First-principles data

Formula & Space group & System & Functional & Average outward movement of the atoms coordinating the defect site [angstrom] & Greatest distance moved by any host atom [angstrom] \\
\hline
tetragonal ordered LiCl$_{0.8}$Br$_{0.2}$ & I4/mmm, #139 & neutral Br-on-Cl antisite defect (BrCl) (site 2 of 2), 50-atom cell & DFT-PBEsol & 0.080 & 0.094 \\
hexagonal CuSbSr & P6$_{3}$/mmc, #194 & neutral missing Cu atom (VCu), 24-atom cell & DFT-PBEsol & -0.022 & 0.036 \\
trigonal ordered AlP$_{0.5}$As$_{0.5}$ & P3m1, #156 & neutral missing As atom (VAs) (site 2 of 3), 48-atom cell & DFT-r2SCAN & -0.197 & 0.404 \\
Ga2AlP2As & P3m1 & neutral As vacancy, 24-atom cell & DFT-PBEsol & -0.206 & 0.301 \\